Calculated properties

LDA gives Cd substituting for Al in RbAlC2O6 in R-3 (1 in 4) (remark: doubtful: it includes the strain energy of another functional's geometry) a substitution energy of 7.22 eV.
r²SCAN gives a $\mathrm{Ge_{Si}}$ center (site 1 of 2) in Hf$_{2}$MoPtSi$_{2}$ in Pmc2$_{1}$ (1 out of 8) a substitution energy of 0.52 eV.
HSE06 predicts that a $\mathrm{Ir_{Al}}$ center (6-fold site) in delta-Pd$_{2}$Al$_{3}$ in P-3m1 (1 out of 18) has a substitution energy of 2.77 eV.
HSE06 gives a $\mathrm{Zr_{W}}$ center in HfNb$_{3}$WC$_{5}$ in R3m (1 out of 4) a substitution energy of -2.98 eV.
HSE06 gives a $\mathrm{Ir_{Pt}}$ center (7-fold site) in SrPt$_{3}$Si$_{2}$ in P6$_{3}$/mmc (1 out of 18) a substitution energy of 0.40 eV.
HSE06 gives Zn substituting for In in MgAgCuIn in F-43m (1 in 8) (remark: doubtful: it includes the strain energy of another functional's geometry) a substitution energy of -0.07 eV.
HSE06 gives a $\mathrm{Ga_{B}}$ center in BaPt$_{4}$B$_{4}$ in I4/m (1 out of 12) a substitution energy of 0.12 eV.
LDA gives a $\mathrm{Ga_{Al}}$ center (site 1 of 2) in TiCoAl in P6$_{3}$/mmc (1 out of 12) (remark: doubtful: it includes the strain energy of another functional's geometry) a substitution energy of 0.07 eV.
HSE06 gives a $\mathrm{Cu_{Au}}$ center in HfZr$_{2}$PtAu$_{2}$Al$_{3}$ in Amm2 (1 out of 8) a substitution energy of 0.91 eV.
AM05 gives a $\mathrm{Pd_{Y}}$ center in AlB2-type YB$_{2}$ in P6/mmm (1 out of 18) (remark: doubtful: it includes the strain energy of another functional's geometry) a substitution energy of 2.01 eV.
r²SCAN gives Se substituting for As (site 2 of 6) in In3Ga5P2As6 in Cm (1 in 18) (remark: doubtful) a substitution energy of 0.26 eV.
MACE-MPA-0 (machine-learned potential) gives Zn substituting for S (site 2 of 3) in V5S8 in C2/m (1 in 16) a substitution energy of 1.85 eV.
r²SCAN gives Br substituting for Se in a sheet of ScSbSeTe2 (1 in 4) a substitution energy of 0.52 eV.
SevenNet-0 (machine-learned potential) predicts that a $\mathrm{Cr_{Nb}}$ center in NbRhNi$_{4}$ in F-43m (1 out of 4) has a substitution energy of 1.97 eV.
PET-OMat-S (machine-learned potential) gives a $\mathrm{Se_{Bi}}$ center in CsNa$_{2}$Bi in P-3m1 (1 out of 8) a substitution energy of -1.71 eV.
HSE06 predicts that a $\mathrm{Cu_{Zn}}$ center in La$_{6}$CoZn$_{2}$ in P-62m (1 out of 6) has a substitution energy of 0.42 eV.
r2SCAN+D3(BJ) gives a $\mathrm{S_{P}}$ center (site 3 of 4) in Ga$_{2}$Al$_{3}$P$_{4}$Sb in Imm2 (1 out of 12) a substitution energy of 0.41 eV.
r2SCAN+SOC gives Bi substituting for Cu (site 1 of 2) in Cu2ZnSnS4 in I-4 (1 in 10) a substitution energy of 3.24 eV.
r²SCAN gives a $\mathrm{Re_{Zn}}$ center in ilmenite-type ZnGeO$_{3}$ in R-3 (1 out of 8) a substitution energy of 5.19 eV.
rVV10 gives Bi substituting for S (next to 2 Mo and 1 Nb) in NbMo3S3Se5 in Cm (1 in 6) (remark: doubtful: it relaxed to a cell whose proportions differ from the given one's by over 8%) a substitution energy of 2.26 eV.
r²SCAN gives Pb substituting for Si in beta-Y2Si2O7 in C2/m (1 in 6) a substitution energy of 8.15 eV.
LDA gives a $\mathrm{Si_{N}}$ center (next to 4 In) in ordered In$_{0.8}$Ga$_{0.2}$N in I-4 (1 out of 15) (remark: doubtful: it includes the strain energy of another functional's geometry) a substitution energy of 3.81 eV.
r2SCAN+SOC gives a vanadium substitutional on tantalum in TaNi in P4/nmm (1 out of 16) (remark: doubtful: it includes the strain energy of another functional's geometry) a substitution energy of 0.36 eV.
PBEsol gives a $\mathrm{Sr_{Rb}}$ center in Rb$_{2}$Cu$_{2}$ZrS$_{4}$ in P-1 (1 out of 6) a substitution energy of -0.79 eV.
r²SCAN predicts that a $\mathrm{Tl_{Al}}$ center in Zr$_{3}$In$_{2}$Al in P4/mmm (1 out of 4) has a substitution energy of 0.86 eV.
HSE06 gives a $\mathrm{Te_{S}}$ center in monazite-type CaSO$_{4}$ (1 out of 4) (remark: doubtful) a substitution energy of 4.05 eV.
r²SCAN predicts that Zr substituting for Hf in Sr2HfSnO6 in P21/c (1 in 4) (remark: doubtful) has a substitution energy of 0.25 eV.
r²SCAN predicts that a $\mathrm{Co_{Ru}}$ center in YRu$_{2}$Ga$_{2}$B in P4/mmm (1 out of 8) has a substitution energy of 0.68 eV.
PBEsol predicts that a $\mathrm{Mn_{Cd}}$ center (site 1 of 2) in ordered Mg$_{0.25}$Cd$_{0.75}$Te in Pmm2 (1 out of 12) has a substitution energy of 0.94 eV.
HSE06 gives a $\mathrm{Cu_{Ir}}$ center in LaIrSiP in P4/nmm (1 out of 8) a substitution energy of 2.34 eV.
LDA gives a $\mathrm{Cr_{Ag}}$ center in tetragonal AgGaS$_{2}$ (1 out of 8) (remark: doubtful: it includes the strain energy of another functional's geometry) a substitution energy of 0.89 eV.
HSE06+D3(BJ) predicts that Bi_{Se} (site 4 of 4) in trigonal Pt3TeSSe4 in P3m1 (1-in-16 replacement) has a substitution energy of 0.13 eV.